Computed values

formula & space group & functional & remark & result \\
\hline
Tl2BiU3O12 & R-3m & r2SCAN shifted to the HSE06 gap & - & direct absorption at 589 nm 9.8 per μm \\
Mn12O7F17 & P1, triclinic & r2SCAN+U shifted to the HSE06 gap & - & direct absorption at 589 nm 16 per μm \\
NaU3O5S3 & P-62m, hexagonal & r2SCAN shifted to the HSE06 gap & - & direct absorption at 589 nm 4.7 per μm \\
BaTeSe & Cc, monoclinic & r2SCAN+rVV10 shifted to the HSE06 gap & - & direct absorption at 589 nm 32 per μm \\
C10H8MnN6O4S2 & P-1, triclinic & r2SCAN+rVV10 shifted to the HSE06 gap & - & direct absorption at 589 nm 4.4 per μm \\
rubidium scandium bromide RbSc2Br6 & C2/m, monoclinic & r2SCAN+rVV10 shifted to the HSE06 gap & - & direct absorption at 589 nm 25 per μm \\
Na3Ni3AsO8 & P-1, triclinic & r2SCAN+U shifted to the HSE06 gap & - & direct absorption at 589 nm 6.7 per μm \\
rubidium titanium phosphide Rb2TiP2 & Ibam, orthorhombic & r2SCAN+rVV10 shifted to the HSE06 gap & - & direct absorption at 589 nm 6.7 per μm; efficiency of an ideal solar cell 0.5 μm thick by direct absorption 30.2 % \\
samarium plutonium nitride Sm2PuN4 & Pbam, orthorhombic & r2SCAN shifted to the HSE06 gap & 4f levels left out & direct absorption at 589 nm 19 per μm \\
magnesium vanadium oxide MgV5O10 & P1, triclinic & r2SCAN+U shifted to the HSE06 gap & - & direct absorption at 589 nm 18 per μm \\
rubidium rhodium fluoride RbRhF6 & R-3, rhombohedral & r2SCAN shifted to the HSE06 gap & - & direct absorption at 589 nm 12 per μm \\
AsTeS2 & P1, triclinic & r2SCAN+rVV10 shifted to the HSE06 gap & - & direct absorption at 589 nm 15 per μm \\
Cu2AsBr5 & P1, triclinic & r2SCAN+rVV10 shifted to the HSE06 gap & - & direct absorption at 589 nm 13 per μm \\
Pu2Br2F3 & C2/m, monoclinic & r2SCAN shifted to the HSE06 gap & - & direct absorption at 589 nm 8.1 per μm \\
barium ruthenium oxide BaRuO3 & P3m1, trigonal & r2SCAN shifted to the HSE06 gap & - & direct absorption at 589 nm 36 per μm \\
barium lead telluride Ba3PbTe4 & Pmmm, orthorhombic & r2SCAN shifted to the HSE06 gap with spin–orbit coupling & - & direct absorption at 589 nm 24 per μm; efficiency of an ideal solar cell 0.5 μm thick by direct absorption 23.5 % \\